Computed values

1. TiNb2MoN4 (P2/m), neutral V_Mo defect, 32-site supercell, all Δμ = 0 relative to the elemental phases: GGA-PBEsol formation energy 2.2 eV
2. rock-salt InN (Fm-3m), (001) surface, 11.6 Å film: PW91 WF 4.2 eV